First-principles data

HSE06 hybrid DFT predicts that a substitutional Si impurity at the N site in wurtzite aluminium nitride (charge 0, spin 1/2, about C1 symmetry, nucleus: N with 4 Al at 1.87 to 1.89 Å, 3.13 Å from the atom with the most spin) has an a$_{iso}$(¹⁴N) of 4.11 MHz, a ¹⁴N anisotropic hyperfine constant b (A∥ = a + 2b) of 1.31 MHz, a ¹⁴N nuclear quadrupole coupling constant of -0.57 MHz, an EFG asymmetry parameter η of 0.85, a Voronoi spin population of the atom of 0.025 electrons and a spin-up minus spin-down s occupation in the atom's PAW sphere of 0.002 electrons.
rev-vdW-DF2//r²SCAN+rVV10 gives TiF4 adsorbed on α-cristobalite SiO2(101) with 2.4 OSiMe3 and 2.4 OH per nm² (coverage 0.61 per nm², intact) (remark: not checked against measurements; distant slab atoms move, so it may depend on the cell's size; one of several forms of this termination) an E$_{ads}$ (negative for stable adsorption) of -0.57 eV.
ωB97M-V//ωB97X-D3(BJ) predicts that the gas-phase dissociation AlF2 → AlF + F (remark: not checked against measurements) has a ΔE$_{diss}$(0 K) of 4.30 eV.
r²SCAN+rVV10 predicts that HBr/fluorinated β-Ga$_2$O$_3$(010) (F_t 2.9 nm⁻², F_br 8.7 nm⁻²) (molecularly adsorbed at 0.73 per nm²) (remark: the surface is metastable, as it has a lower form; at best metastable, as a reacted form is lower in r2SCAN+rVV10) has a net atoms-in-molecules (Bader) charge on the adsorbate of 0.09 e and a shift in the local vacuum level above the surface upon adsorption of -0.31 eV.
r²SCAN+rVV10 gives the etch step (*Si)3Si• + CF3I(g) → (*Si)3SiI + CF3(g) (the dangling bond taking I from CF3I) on Si(111):F with one F per top Si (cell area 1.15 nm²) a new silicon–iodine bond length in the product of 2.45 Å.
r²SCAN + T-matrix and Boltzmann transport predicts that a substitutional Al impurity at the In site in bixbyite indium sesquioxide (In(S$_6$) site, q = +2, without phonon-carrier scattering, n$_{def}$ = 1e20 cm⁻³) (remark: this method missed its lab check on dopants that give free carriers; the defect's scattering is probably a little low) has a lattice thermal conductivity κ$_L$ at 200 K of 14.4 W/m-K, a lattice thermal conductivity κ$_L$ at 400 K of 7.62 W/m-K and a lattice thermal conductivity κ$_L$ at 600 K of 5.43 W/m-K.
harmonic transition-state theory on RPBE//rev-vdW-DF2 predicts that the reaction Ru(hfac)2(CO)* → Ru(hfac)2* + CO* on Ru(0001) (hfac: hexafluoroacetylacetonate) (remark: a much lower path may exist) has a log10 of the rate constant of the forward reaction in s⁻¹ at 200 °C of 13.0, a log10 of the rate constant of the forward reaction in s⁻¹ at 300 °C of 13.1, a log10 of the rate constant of the forward reaction in s⁻¹ at 400 °C of 13.1 and a common logarithm of the rate constant of the back reaction in s⁻¹ per site, at 300 °C and unit coverages of 9.5.
r²SCAN-D4//rev-vdW-DF2 gives the sublimation Ta2(OiPr)8(OMe)2(s) → Ta2(OiPr)8(OMe)2(g) (molecular crystal, space group P-1, 1 formula unit per primitive cell) (remark: the same calculation in rev-vdW-DF2 missed its lab check on differences between like compounds) an energy of sublimation in the static-lattice approximation of 124.6 kJ mol⁻¹, a molar enthalpy of sublimation at T = 298 K of 122.2 kJ mol⁻¹ and a change in D4 dispersion energy on sublimation (static, gas minus crystal) of 96.8 kJ mol⁻¹.
RPBE on rescaled r²SCAN geometries predicts that a freestanding 1.17 nm thick membrane with (001) surface orientation, made of moly disilicide (No. 139) (atomic layers: 9, termination: Si on Mo (both surfaces), as-cut outer layer spacing: 1.29 Å, adsorbate: Cl (ordered, top surface), coverage: 9.7 atoms/nm², temperature: 300 K, current direction: [010]) (remark: not checked against measurements; the adsorbed atoms are so close that they probably repel and overlap) has a ballistic conductance per unit width of 5.43 G₀/nm, a conductance per unit cross-section in the ballistic limit of 0.355 ×10¹⁵ S/m², an area-normalized ballistic conductance relative to bulk of 3.19, a ratio of electrical conductivity to that of the bulk for a common constant relaxation time of 2.25 and a ballistic conductance ratio G/G$_{clean}$ (same crystallographic direction) of 1.49.
r²SCAN+rVV10 gives W(110) covered with two pseudomorphic monolayers of Mo (remark: the added element's arrangement is assumed) a work function Φ of 4.63 eV.
LAK ΔSCF on r²SCAN geometries predicts that a Zn atom (with a share of the trapped electrons; neighbours O at 1.95, 1.99 and 2.11 Å; nearest metal Zn at 2.52 Å; 2.46 Å from the defect) at an O vacancy holding one H (charge -1; as H on metal; the missing O was bonded to 1 Ga and 3 Zn; nearest metals Zn at 2.0 Å, Ga at 2.2 Å, Zn at 2.5 Å, Zn at 2.5 Å and Zn at 2.7 Å) in low-density a-InGaZnO$_4$ (ρ = 5.53 g/cm³) (remark: not checked against measurements; a learned potential made the glass; it may ionize in a larger cell; metals trap two of the electrons, and in HSE06 such forms are almost never as stable as charge +1; without the cell's charged background, about 0.2 eV higher per unit of positive charge) has a Zn 2p chemical shift in binding energy, referenced to the average of all Zn sites in the defect-free film of -0.72 eV.
rev-vdW-DF2 predicts that the reaction Zn(C2H5)(acac)* → Zn(acac)* + C2H5* on Ni(111) (acac: acetylacetonate) (remark: this method missed its lab check; no saddle, as the path falls straight to the products) has an activation energy along the proposed path, from the adsorbed reactant of 0.38 eV and an E$_{max}$ of the proposed path vs. gas-phase reactant of -1.58 eV.
HSE06 on r²SCAN geometries gives interstitial He at the coherent twin boundary on (111) in ZnSe (F-43m) (a rotation twin, charge 0) (remark: not checked against measurements) an E$_{seg}$ at the most favorable fault site, negative for attraction to the fault of -0.140 eV.
B2GP-PLYP-D3(BJ)//ωB97X-D3(BJ) predicts that the loss of Cl⁻ from WF$_5$Cl on gas-phase electron attachment to leave neutral WF$_5$ (remark: not checked against measurements) has an E$_{th}$ (thermochemical, 0 K) of -0.19 eV.
ωB97X-D3(BJ) gives gaseous BOF2⁺ (triplet, cation of: difluorooxoboron) a zero-point vibrational energy (ZPVE) of 0.287 eV.
GGA-PBEsol gives rutile TiO$_2$ with 2 Ti replaced by Al and 1 oxygen vacancy in a supercell of 16 formula units (most stable configuration found, (101)-oriented film pseudomorphic on RuO$_2$, P1 symmetry) (remark: not checked against measurements; the rutile cell can't hold a distortion that may lower it; for one orientation of the dopants) a lowest zone-center optical phonon frequency of the 47-atom cell without LO-TO splitting of 43 cm^-1 and a max. optical phonon freq. at Γ (47-atom cell, no NAC) of 893 cm^-1.